Within transition-state theory on r2SCAN+rVV10, the reaction Si-O + H2O → Si-OH + H-O of one molecule with one Si-O bond in amorphous CaMgSi2O6 network (for cleavage of one typical Si–O bond of length 1.62 Å, Si center bound to 4 O, departing O bound to 1 Si and 2 Ca, angles at O of 94° and 108° to the bond) (remark: not checked against measurements; a learned potential made the glass; other bonds change too; may be several orders of magnitude too high; the search is unsure in glasses with a metal; the highest of 2 saddles; includes the molecule's move from another atom, where it may react more easily; a higher saddle may lie on the way; no tunnelling or back reaction) is found to have a base-10 logarithm of the unimolecular rate constant in s⁻¹ for reaction of the pre-reactive complex at 25 °C of -4.0.
Within rev-vdW-DF2, CH2C(O)CHCO adsorbed on the Cu (111) facet is found to have a net adsorbate charge (Bader partitioning of the electron density) of -0.44 e, a work function shift on adsorption at 1 adsorbate per 0.9 nm² of -0.54 eV and a highest adsorbate normal-mode frequency (harmonic approximation) of 3100 1/cm.
Within harmonic transition-state theory on r2SCAN+rVV10//rev-vdW-DF2, loss of one Cl atom from adsorbed Al(CH3)2ClI to the surface, forming Al(CH3)2I* and Cl*, on Al-terminated Al3Ti(110) (remark: the same calculation in rev-vdW-DF2 missed its lab check on barriers; a lower path, on which other bonds change too, may exist) is found to have a log10 of the forward rate coefficient in s⁻¹ at 200 °C of 4.7, a log10 of the forward rate coefficient in s⁻¹ at 300 °C of 6.2 and a log10 of the forward rate coefficient in s⁻¹ at 400 °C of 7.2.
Within PBEsol ΔSCF on r2SCAN+rVV10 geometries, a C atom (bonded to 3 H and Al; one of 2 alike) of intact adsorbed AlMe2Cl on bare MgO (100) substrate (surface coverage 0.71 nm⁻²) (remark: not checked against measurements) is found to have a C 1s binding energy shift relative to C bonded to 3 H and Al in gas-phase AlMe2Cl of -2.04 eV.
Within r2SCAN+rVV10, the etch step (*N)2(*NH)Si(OCH3) + HF(g) + H2O(g) → (*N)2SiF(OCH3)···*NH2 + H2O(g) (HF adding across the Si-N back bond (to *NH), with H2O as the proton's relay) on (0001) face of beta-Si3N4 carrying 6.0 NH2 and 6.0 NH groups per square nanometer (1.50 nm² supercell) is found to have a ΔZPE‡ (relative to the adsorbed state) of 0.00 eV, a zero-point vibrational energy (ZPVE) contribution to the transition state energy relative to isolated reactants of 0.19 eV, a ΔZPE for co-adsorption of both molecules prior to reaction of 0.19 eV and a ZPE(separated products) − ZPE(separated reactants) of 0.14 eV.
Within LC-ωPBE-D3(BJ)/SMD//B3LYP-D4, NH3-assisted hydrolysis of the Si–N bond in the silicon nitride cluster model SiF3-N(SiH3)2 in aqueous solution (3 additional explicit water molecules, 1 M etchant, associative mechanism) (remark: this method missed its lab check) is found to have a Gibbs energy ΔG of the post-reactive complex relative to the reactants at infinite separation (25 °C) of -65.4 kJ/mol.
An In atom (bonded to 6 O; 3.95 Å from the defect) at an O vacancy holding one H (charge +1; as H on metal; the missing O was bonded to 1 In, 1 Ga and 1 Zn; nearest metals Zn at 1.7 Å, In at 2.1 Å, Ga at 2.5 Å, Ga at 3.0 Å and Zn at 3.6 Å) in a-In–Ga–Zn–O with cation ratio In:Ga:Zn = 2:1:1 was studied in r2SCAN (remark: such values missed their lab check, which had only other elements; a learned potential made the glass; includes a lasting rearrangement of the glass), where its ¹¹⁵In NQCC (C_Q) equals -149 MHz and its electric field gradient asymmetry parameter equals 0.56.
Within optB88-vdW//rev-vdW-DF2, SiI2CH2CHCH2 adsorbed on the Si-terminated NiSi2(111) surface (remark: the same calculation in rev-vdW-DF2 missed its lab check) is found to have a formation energy w.r.t. CH4(g) + SiH4(g) + HI(g) + H2(g) of -0.44 eV.
Within r2SCAN-D4//ωB97X-D3(BJ), the electron-attachment-induced cleavage of vapor-phase NiF2 into neutral NiF and the atomic fluorine anion (remark: not checked against measurements; an electronic state is unsure) is found to have a thermochemical threshold E_th(0 K) of 2.08 eV.
A Zn atom (bonded to 4 O; 3.38 Å from the defect) at interstitial H (charge -1; as H on metal; nearest metals Zn at 1.6 Å, Zn at 1.8 Å, Ga at 3.0 Å, Zn at 3.4 Å and Zn at 3.4 Å) in a-InGaZnO4 cooled at a rate of 3 × 10¹² K/s was studied in HSE06 on r2SCAN geometries (remark: such values missed their lab check; a learned potential made the glass; usually not the lowest form at this charge; includes a lasting rearrangement of the glass), where its ⁶⁷Zn quadrupolar coupling constant C_Q equals 29.1 MHz.
Within ωB97M-V//ωB97X-D3(BJ), H loss from GeH3(NH2)⁺ to give GeH2(NH2)⁺ in the gas phase (remark: not checked against measurements) is found to have a dissociation energy D_0 of 1.15 eV.
An In atom (bonded to 6 O; 3.85 Å from the defect) at an O vacancy holding two H (charge 0; as two H on metals; the missing O was bonded to 4 In; nearest metals In at 2.0 Å, In at 2.1 Å, In at 2.9 Å, In at 3.2 Å and In at 3.6 Å) in amorphous form of In2O3 was studied in r2SCAN (remark: not checked against measurements; a learned potential made the glass; the structure isn't a minimum in HSE06; with the core hole its sign may differ), where its initial-state In 1s core-level binding energy shift relative to the In average in the defect-free film equals -0.38 eV and its In 1s binding energy shift without final-state effects, relative to the same atom in the absence of the defect equals -0.04 eV.
Within transition-state theory on r2SCAN+rVV10, the reaction toluidine → C7H8N* + H* (by N-H scission, with the H going to the surface's N; toluidine = p-toluidine) on clean (100) surface of TiN (in-plane cell area 1.16 nm², pressure of the gas 10 Pa) (remark: this method missed its lab check on sticking probabilities; the product can fall back, so it assumes a further step that takes 1 s; with estimated vibrations) is found to have a log10 of the net rate per site in s⁻¹ at 150 °C, ignoring competing reactions of -7.3, a log10 of the net rate per site in s⁻¹ at 250 °C, ignoring competing reactions of -6.4, a log10 of the net rate per site in s⁻¹ at 350 °C, ignoring competing reactions of -7.5 and a log10 of the net rate per site in s⁻¹ at 450 °C, ignoring competing reactions of -8.4.
the aqueous cleavage of the Ge-Si bond of Ge(SiH3)(OH)2-SiH3 (a cluster model of SiGe) by F⁻ (2 further explicit waters, etchant at 1 mol/L, associative path) was studied in ωB97M-V/SMD//B3LYP-D4 (remark: this method missed its lab check; ωB97M-V's barriers for Ge and SiGe are far above those from measured etch rates), where its gas-phase electronic contribution to the activation free energy at 25 °C equals -50.7 kJ/mol, its continuum solvation term of the activation Gibbs energy ΔG‡ at 25 °C equals 116.7 kJ/mol, its vibrational zero-point term in the activation Gibbs energy at T = 25 °C equals -7.4 kJ/mol, its thermal enthalpy component of the free energy barrier at 25 °C equals -0.7 kJ/mol and its entropy correction (-TΔS) to the Gibbs activation energy at 25 °C equals 49.6 kJ/mol.
Within r2SCAN, an additional ruthenium atom in the amorphous Zn2SiO4 matrix (q = +2, mean over supercells) (remark: not checked against measurements; a learned potential made the glass; a lower path may be missing) is found to have an energy barrier to migrate 10 Å from the most stable site of 3.18 eV.
Within transition-state theory on optB88-vdW//r2SCAN+rVV10, the reaction Ru(dmbd)(CO)3 → Ru(dmbd)(CO)2* + CO (Ru(dmbd)(CO)3 = tricarbonyl(2,3-dimethylbutadiene)ruthenium) on methylated amorphous SiO2 with 2.8 Si-CH3/nm² and 1.4 OH/nm² (model of SiOCH) (in-plane cell area 1.45 nm², pressure of the gas 10 Pa) (remark: r2SCAN+rVV10 missed its lab check on sticking probabilities; one patch of a glass that a learned potential made; the slab may have a lower form) is found to have a log10 of the net rate per site in s⁻¹ at 150 °C, ignoring competing reactions of -10.4, a log10 of the net rate per site in s⁻¹ at 250 °C, ignoring competing reactions of -8.7, a log10 of the net rate per site in s⁻¹ at 350 °C, ignoring competing reactions of -7.6 and a log10 of the net rate per site in s⁻¹ at 450 °C, ignoring competing reactions of -6.7.
Within PBEsol on r2SCAN geometries, Sc on Ti's site at the stacking fault on (001) in TiSi2 [Fddd] (with a shift of 1/4[110], axes b < a < c) (remark: not checked against measurements) is found to have a ΔE_seg (site adjacent to the fault plane, nearest position, negative = segregation favored) of -0.025 eV and a ΔE_seg (most favorable site near the fault, negative = segregation favored) of -0.048 eV.
Within LDA, anatase-type TiO2 with Ti-site co-doping by 1 Dy and 1 Ta per 8 formula units (lowest-energy ordering found, mechanically free, monoclinic Cm, ideal anatase axes chosen so that a ≤ b) (remark: the same calculation in PBEsol on the r2SCAN+rVV10 structure missed its lab check) is found to have a clamped-ion permittivity ε_∞,a of 6.23, a clamped-ion permittivity along the b axis of 6.09 and a high-frequency relative permittivity parallel to the c axis of 5.50.
Within r2SCAN ΔSCF on r2SCAN+rVV10 geometries, a P atom (in Cl2P; bonded to 2 Cl, and to O of the surface) of reacted PCl3 (split into Cl2P (on O) and HCl (with H from the slab, with no bond to the surface)) on amorphous Al2O3 with 7.2 OH per nm² (coverage 0.90 per nm²) (remark: not checked against measurements; one small patch, and a learned potential made the glass; the surface is metastable, as it has a lower form; other products may be lower) is found to have a XPS chemical shift of P 2p3/2 vs. P bonded to 3 Cl in PCl3(g) of -1.83 eV, an initial-state part of BE(P 2p3/2) − BE(2p3/2 of P bonded to 3 Cl in PCl3 gas) of -1.04 eV and an electronic relaxation part of the phosphorus 2p3/2 XPS shift, referenced to P attached to 3 Cl in PCl3 vapour of -0.79 eV.
loss of one I atom from adsorbed SiIOCH3 to the surface, forming SiOCH3* and I*, on Si-terminated NbSi2(10-12) was studied in harmonic transition-state theory on RPBE//rev-vdW-DF2 (remark: the surface itself rearranges), where its log10 of the forward rate coefficient in s⁻¹ at 200 °C equals 13.0, its log10 of the forward rate coefficient in s⁻¹ at 300 °C equals 13.1 and its log10 of the forward rate coefficient in s⁻¹ at 400 °C equals 13.1.
A Ga atom (bonded to 4 O; 3.79 Å from the defect) at an O vacancy (charge 0; the missing O was bonded to 3 Ga; nearest metals Ga at 1.4 Å, Ga at 1.5 Å, Ga at 2.3 Å, Ga at 3.2 Å and Ga at 3.6 Å) in amorphous form of Ga2O3 was studied in HSE06 on r2SCAN geometries (remark: such values missed their lab check; a learned potential made the glass), where its ⁷¹Ga QCC (C_Q) equals 19.2 MHz.
the gas-phase reaction BH2(OH) → BH2 + OH was studied in a collision-limit estimate on ωB97M-V//PBE0-D3(BJ) (remark: not checked against measurements), where its upper bound on log10(k∞/s⁻¹) at 200 °C equals -52.5, its upper bound on log10(k∞/s⁻¹) at 300 °C equals -40.2 and its upper bound on log10(k∞/s⁻¹) at 400 °C equals -31.6.
Within PBEsol ΔSCF on r2SCAN geometries, B_Si-Bi_Si in diamond cubic Si [Fd-3m, #227] (charge 0, atom: Si with 3 Si at 2.34 Å and 1 Bi at 2.64 Å, 2.6 Å from the defect) (remark: such values missed their lab check; one k-point can split like atoms by about 0.3 eV; the frozen core may make Si's shifts 10 to 20% too large) is found to have a Si 2p core-level shift (CLS) referenced to the ideal bulk crystal of 0.13 eV.
a free-standing (100) film of 6 cation layers cut from monoclinic (P21/c) Hf0.5Zr0.5O2 (Hf and Zr in alternate planes, at +3% biaxial strain, bare) was studied in HSE06 on r2SCAN+rVV10 geometries (remark: this method missed its lab check; the k-mesh can miss a band edge), where its bulk-referenced ionization potential (average of the two surfaces) equals 8.56 eV.
Within scalar-relativistic MP2, the Be–Al pair (neutral atoms, isolated) (lowest state found, referenced to the free atoms) (remark: not checked against measurements) is found to have a pair potential V(r) at r = 0.05 Å of 10732.7 eV, a pair potential V(r) at r = 0.07 Å of 6875.4 eV, a pair potential V(r) at r = 0.1 Å of 4114.2 eV, a pair potential V(r) at r = 0.125 Å of 2896.3 eV, a pair potential V(r) at r = 0.15 Å of 2134.2 eV and a pair potential V(r) at r = 0.2 Å of 1283.3 eV.
the elementary step SiH2OC(CH3)(CHC(CH3)(O))* → SiHOC(CH3)(CHC(CH3)(O))* + H* over the Ru(0001) slab was studied in harmonic transition-state theory on r2SCAN+rVV10//rev-vdW-DF2 (remark: the same calculation in rev-vdW-DF2 missed its lab check on barriers), where its log10 of the forward rate coefficient in s⁻¹ at 200 °C equals 12.9, its log10 of the forward rate coefficient in s⁻¹ at 300 °C equals 13.1, its log10 of the forward rate coefficient in s⁻¹ at 400 °C equals 13.1 and its log10 of the backward rate constant in site⁻¹ s⁻¹ at 300 °C and unit coverages equals 12.1.
One Ar atom in trigonally bonded (sp²) a-BN (most stable site in a single supercell, center 3.17 Å from the nearest unperturbed host atom, shortest guest–host distance d(Ar–B) = 3.17 Å) was studied in rev-vdW-DF2 on r2SCAN+rVV10 geometries (remark: not checked against measurements; the glass is a bond-switching model), where its solution energy (relative to the free gas, negative if bound) equals -0.34 eV.
Cd on Pb's site in PbZrO3 [Pbam] (on the 4h site with 8 O neighbours at a mean 2.73 Å) was studied in r2SCAN, where its number of unpaired electrons per defect of charge +1 equals 1, its number of unpaired electrons per defect of charge 0 equals 0.0 and its number of unpaired electrons per defect of charge -2 equals 0.0.
an intermediate in the insertion channel leading to Al(SiHF2)(CH3)2 in the gas-phase AlH(CH3)2 + SiF2 reaction (on the singlet surface but off the reaction path, with the old bonds as well as the new) was studied in ωB97X-D3(BJ), where its distance between the Al and H atoms whose bond is broken in the reaction equals 1.76 Å, its Mayer bond order of the reaction's scissile Al–H bond equals 0.42, its r_Al–Si (bond formed during the reaction) equals 2.75 Å, its Mayer bond order (MBO) of the Al–Si bond created during the reaction equals 0.23, its r_Si–H (bond formed during the reaction) equals 1.74 Å and its Mayer bond order (MBO) of the Si–H bond created during the reaction equals 0.51.
P_Ge-V_Si in zinc blende Si0.5Ge0.5 [F-43m, #216] (an ordered alloy, charge -2, spin 1/2, about Cs symmetry, nucleus: P with 3 Si at 2.30 Å, part of the defect, 3.66 Å from the atom with the most spin) was studied in HSE06, where its site spin magnetisation (Voronoi-cell integration) equals 0.007 electrons and its d-orbital spin population in the atom's PAW sphere equals 0.001 electrons.
The reaction [C5H7O2]* + Ru(tmm)(CO)3 → [C5H7O2]Ru(tmm)(CO)2* + CO (Ru(tmm)(CO)3 = tricarbonyl(trimethylenemethane)ruthenium) at a full inhibitor layer of acetylacetone (enol) (bound by Hacac + OH* → C5H7O2* + H2O; 3.1 per nm²), less one molecule per cell, on OH-terminated amorphous Ta2O5 (4.7 OH nm⁻²) (1.27 nm² surface unit cell) was studied in optB88-vdW//r2SCAN+rVV10 (remark: not checked against measurements; one patch of a glass that a learned potential made; the slab has a lower form), where its transition-state energy relative to the separated reactants equals 0.68 eV, its transition-state energy relative to the adsorbed state equals 1.75 eV, its reaction energy from the separated reactants to the adsorbed products equals 0.22 eV and its reaction energy from the separated reactants to the separated products equals 0.52 eV.
Within RPBE//rev-vdW-DF2, adsorbed atomic H on (111)-oriented rhodium precovered with 2.5 × 10¹⁴ EtCp ligands/cm² (1.57 nm² surface supercell) (remark: the same calculation in rev-vdW-DF2 missed its lab check on clean surfaces; the clean surface's cell may differ in width) is found to have a ΔE_ads relative to the clean surface (positive = weaker adsorption) of 0.16 eV.